Computed values

the reaction NH2* → NH* + H* on Mo(110) precovered with 12.5 NH per nm², 1.12 nm² cell / harmonic transition-state theory on RPBE//rev-vdW-DF2 (remark: the barrier may be too high, as the path starts above the reactants' lowest state) / log10(k1/s⁻¹), forward step, T = 200 °C 2.3 / log10(k1/s⁻¹), forward step, T = 300 °C 4.2 / log10(k1/s⁻¹), forward step, T = 400 °C 5.6
the reaction NiCp2* → Ni(cyclo[CCHCHCHCH])(Cp)* + H* on Si-terminated NiSi2(111) / harmonic transition-state theory on optB88-vdW//rev-vdW-DF2 (remark: the same calculation in rev-vdW-DF2 missed its lab check on barriers) / log10(k1/s⁻¹), forward step, T = 200 °C 4.0 / log10(k1/s⁻¹), forward step, T = 300 °C 5.8 / log10(k1/s⁻¹), forward step, T = 400 °C 7.1 / log10 of the site-normalized backward rate constant in s⁻¹ at unit coverages, 300 °C -5.5 / log10 of the reaction probability per gas-surface collision at 300 °C -2.4
Rh(C₂H₅)(PF₃)₂(a) → Rh(PF₃)₂(a) + C₂H₅(a) on the rhodium (111) surface / harmonic transition-state theory on r²SCAN+rVV10//rev-vdW-DF2 (remark: the same calculation in rev-vdW-DF2 missed its lab check on barriers; the slab's lower magnetic state isn't used) / log10(k1/s⁻¹), forward step, T = 200 °C 8.5 / log10(k1/s⁻¹), forward step, T = 300 °C 9.3 / log10(k1/s⁻¹), forward step, T = 400 °C 9.8 / log10 of the site-normalized backward rate constant in s⁻¹ at unit coverages, 300 °C 10.4
the reaction CH2C* → CH2* + C* on Al/Co-terminated CoAl(110) / harmonic transition-state theory on RPBE//rev-vdW-DF2 / log10(k1/s⁻¹), forward step, T = 200 °C -9.0 / log10(k1/s⁻¹), forward step, T = 300 °C -5.1 / log10(k1/s⁻¹), forward step, T = 400 °C -2.5
Cl atom transfer from adsorbed Si₂Cl₆ to the Si-terminated NbSi₂(101̄2) surface, leaving SiCl₂SiCl₃* / harmonic transition-state theory on optB88-vdW//rev-vdW-DF2 (remark: the same calculation in rev-vdW-DF2 missed its lab check on barriers) / log10(k1/s⁻¹), forward step, T = 200 °C 8.7 / log10(k1/s⁻¹), forward step, T = 300 °C 9.3 / log10(k1/s⁻¹), forward step, T = 400 °C 9.7 / log10 of the site-normalized backward rate constant in s⁻¹ at unit coverages, 300 °C -1.4 / log10 of the reaction probability per gas-surface collision at 300 °C -2.3
Ir(CH₂CHCH₂)(CH₂CHCH)(a) → Ir(CH₂CHCH₂)(a) + CH₂CHCH(a) on the iridium (111) surface / harmonic transition-state theory on r²SCAN+rVV10//rev-vdW-DF2 (remark: the same calculation in rev-vdW-DF2 missed its lab check on barriers) / log10(k1/s⁻¹), forward step, T = 200 °C 7.7 / log10(k1/s⁻¹), forward step, T = 300 °C 8.7 / log10(k1/s⁻¹), forward step, T = 400 °C 9.4 / log10 of the site-normalized backward rate constant in s⁻¹ at unit coverages, 300 °C 8.6
*CH₂NC(CH₃)NC → *CHNC(CH₃)NC + *H over Ru(101̄5) / harmonic transition-state theory on RPBE//rev-vdW-DF2 / log10(k1/s⁻¹), forward step, T = 200 °C 9.5 / log10(k1/s⁻¹), forward step, T = 300 °C 10.2 / log10(k1/s⁻¹), forward step, T = 400 °C 10.7 / log10 of the site-normalized backward rate constant in s⁻¹ at unit coverages, 300 °C 9.7
dissociation of adsorbed CH₂CHCH₂ into adsorbed CH₂CHCH and an adsorbed H atom on Ni-terminated δ-Ni₂Si(100) (axes b < a < c) / harmonic transition-state theory on RPBE//rev-vdW-DF2 / log10(k1/s⁻¹), forward step, T = 200 °C 2.5 / log10(k1/s⁻¹), forward step, T = 300 °C 4.3 / log10(k1/s⁻¹), forward step, T = 400 °C 5.6 / log10 of the site-normalized backward rate constant in s⁻¹ at unit coverages, 300 °C 10.3